Simulation summary

## Sr3BSbN2 (space group Pnma)
r²SCAN+rVV10 results
crystal density: 3.86 g/cc
formation energy with respect to competing phases: 55 meV atom⁻¹
E_coh per atom: 4.76 eV atom⁻¹

## AgIn23Sb8S48 (space group Pm), (101) surface
r²SCAN results
remark: may be polar
surface energy per unit area: 0.21 J/m2

## wurtzite BeTe (space group P63mc)
TDDFT on the F centre (PBE0, in an embedded cluster) results
average TD-DFT excitation energy of the F-center absorption band: 1.83 eV
TD-DFT energy of the lowest component of the F-centre absorption band: 1.75 eV
splitting of the F-center band components at the TD-DFT level: 0.13 eV

## Ga2GeSe2 (space group P3m1), (11-20) surface
r²SCAN+rVV10 results
surface energy per unit area: 0.85 J/m2

## (112)-oriented Au7Hf2Y surface (space group P4/nmm)
r²SCAN results
work function Φ: 4.29 eV

## In2S (space group P63/mmc)
r²SCAN results
cell volume per atom: 26.0 Å^3/atom

## Pb2Nb7C6 (space group P-3m1)
r²SCAN results
cell volume per atom: 14.4 Å^3/atom

## (0001)-oriented WBeN2 surface (space group P63mc)
r²SCAN+rVV10 results
remark: may be polar
surface energy per unit area: 2.67 J/m2

## Hf3La2O9 (space group P-3c1)
r²SCAN results
cell volume per atom: 14.4 Å^3/atom

## (10-1)-oriented TaAgCa2O6 surface (space group P21/m)
r²SCAN results
surface energy per unit area: 1.06 J/m2

## Ga4ZnPbLi6F24 (space group P312)
HSE results
computed bandgap energy: 5.54 eV

## Ce3Co11B4 (space group P6/mmm)
r²SCAN results
crystal density: 8.61 g/cc
formation energy with respect to competing phases: 14 meV atom⁻¹
E_coh per atom: 5.20 eV atom⁻¹
DOS(EF): 0.75 per eV per atom

## La13Cs11N2S23 (space group Pm)
r²SCAN results
magnetization M: 0.00 μB/atom

## w-BN
a calculation of effective masses (r²SCAN on HSE06's structure, without spin-orbit coupling) results
minimum energy spacing between the highest and second-highest valence bands near the band edge: 0.00 eV
effective hole mass mh* along the direction of smallest mass: 0.81 mₑ
highest hole effective mass in any crystal direction: 1.25 mₑ
abs(Ev↑ − Ev↓): 0.00 eV
separation ΔE between the top valence band and the next lower band at the hole band edge: 0.00 eV

## Pb2RaTeSe2 (space group P-3m1)
r²SCAN results
shallow-donor binding energy in the hydrogenic effective-mass approximation: 0.6 meV
aB* of a hydrogen-like donor: 145.3 Å
total (electronic + ionic) dielectric constant ε0 for screening of a point charge: 84.3

## (11-20)-oriented hexagonal SnMn3 surface
r²SCAN results
surface energy per unit area: 1.23 J/m2

## MoW7SnMg23O48 (space group P1)
r²SCANh results
cell volume per atom: 10.2 Å^3/atom

## VTi3O4 (space group Pm-3n)
r²SCAN results
crystal density: 4.96 g/cc
formation energy with respect to competing phases: 125 meV atom⁻¹
E_coh per atom: 6.32 eV atom⁻¹
DOS(EF): 0.50 per eV per atom

## CaCdGe2N4 (space group I-4)
HSE results
computed bandgap energy: 2.69 eV

## Zn4PSeSBr (space group I-4)
HSE results
cell volume per atom: 22.6 Å^3/atom

## GeSiS4 (space group I-4)
r²SCANh results
computed bandgap energy: 3.52 eV

## (10-14)-oriented Be2CaTe2 surface (space group R-3m)
r²SCAN+rVV10 results
surface energy per unit area: 0.39 J/m2

## BaCuGe (space group P213)
vdW-DF-cx results
computed bandgap energy: 0.00 eV

## CsMoTcO7 (space group Pma2)
r²SCAN+U+rVV10 results
crystal density: 3.81 g/cc
formation energy with respect to competing phases: 91 meV atom⁻¹